Calculated properties

DFT-HSE06 predicts that KAuCdS2 in P2/c ([100] axis strained uniaxially by -0.5%) has a CBM effective mass of 0.41 m₀.

LAK predicts that Mg4HgS2Te3 in Cm has a CBM effective mass of 0.27 m₀.

MS0 predicts that C7H6As2 in P21 has a CBM effective mass of 1.53 m₀.

DFT-PBEsol predicts that Na2GaI3 in C2/m (C2/m atomic arrangement) has a CBM effective mass of 0.45 m₀.

rev-vdW-DF2 gives dry ice (CO2) ([110] axis strained uniaxially by +3%) a CBM effective mass of 0.72 m₀.

DFT-r2SCAN gives Hf2ZrTiO8 in C2/m (+0.5% (001) biaxial strain) (remark: doubtful) a CBM effective mass of 1.20 m₀.

DFT-PBEsol gives BeHg3S4 in P-43m a CBM effective mass of 0.07 m₀.

TASK gives Ge2TeS3 in C2 a CBM effective mass of 1.00 m₀.

r2SCAN+D3(BJ) predicts that C14H12N2S4 in P-1 (at 2 GPa) (remark: doubtful) has a CBM effective mass of 2.02 m₀.

OFR2 predicts that Li5PTe in P4/mmm (in the unit cell of Li5PSe) has a CBM effective mass of 0.45 m₀.

r2SCAN+rVV10 gives La2CoAlO6 in R-3 a CBM effective mass of 1.28 m₀.

DFT-HSE06 predicts that C10H10FeN4O10 in P-1 has a CBM effective mass of 4.24 m₀.

r2SCAN+D3(BJ) gives C7H7NO2Se4 in P21/c (in the unit cell of C7H7NO2S4) a CBM effective mass of 2.10 m₀.

SCAN gives SiO2 in P6322 (-3% uniaxial strain along [1-100]) (remark: doubtful: the cells may differ in a second way, such as a distortion that only some of them made, so their differences needn't come from the stated change) a CBM effective mass of 0.56 m₀. When SiO2 (amorphous) is measured, the electron mass is 0.5 m_e (film, tunnelling effective mass, thermally grown thin oxide, Fowler-Nordheim tunnelling).

rVV10 gives CH4N2Se in Pnma (on the lattice of CH4N2S) a CBM effective mass of 1.56 m₀.

DFT-r2SCAN gives GeTeF6 in R-3 (at 5 GPa) a CBM effective mass of 0.83 m₀.

DFT-r2SCAN predicts that ilmenite-type NiTiO3 (remark: doubtful) has a CBM effective mass of 2.01 m₀.

EV93 predicts that Ga6AlP6As in R3m (remark: doubtful) has a CBM effective mass of 0.33 m₀.

GLLB-SC predicts that CaMg5Se6 in C2/m (+0.8% (100) biaxial strain) has a CBM effective mass of 0.39 m₀.

HSE06+D3(BJ) predicts that C10H6Tl2F4N4 in C2/m (at 3 GPa) has a CBM effective mass of 1.47 m₀.

r2SCAN+D3(BJ) gives GeH3BCl5NSi in P21/m (at 3 GPa) a CBM effective mass of 2.20 m₀.

r2SCAN+rVV10 predicts that COS in R3m (+2% equibiaxial strain in (10-10), other strain components zero) has a CBM effective mass of 1.62 m₀.

rVV10 predicts that C6HF2N3O6 in C2 has a CBM effective mass of 4.40 m₀.

r2SCAN+D3(BJ) predicts that C14H4S12 in P-1 (+2.4% (010) biaxial strain) has a CBM effective mass of 2.57 m₀.

DFT-r2SCAN predicts that Cd3PCl3 in Pm has a CBM effective mass of 0.26 m₀.

DFT-PBEsol predicts that PbIn2Te4 in I422 has a CBM effective mass of 0.13 m₀.

DFT-PBEsol predicts that CsCrAs2S7 in C2 (remark: not the ground state) has a CBM effective mass of 0.35 m₀.

DFT-r2SCAN gives Mg3WO6 in R3 a CBM effective mass of 2.31 m₀.

DFT (LDA) gives CSe2 in R-3c (at 1 GPa) a CBM effective mass of 1.11 m₀.

DFT-r2SCAN predicts that LuGeNO2 in Imma has a CBM effective mass of 0.75 m₀.

GLLB-SC gives Al2SSe2 in Cc ([001] axis strained uniaxially by -0.5%) a CBM effective mass of 0.28 m₀.

revTPSS gives SrCu3Ge4O12 in Im-3 (remark: doubtful) a CBM effective mass of 4.49 m₀.